{"compound": "Al3Ir5", "space_group": "Cmmm", "method": "optB86b-vdW", "density of states N(E) averaged over approximately EF ± 0.2 eV [states/eV per atom]": 0.743}
{"compound": "Si3Ge2Sn", "space_group": "I-4m2", "system": "at 2 GPa", "method": "HSE06", "calculated direct gap Eg,dir [eV]": 0.758}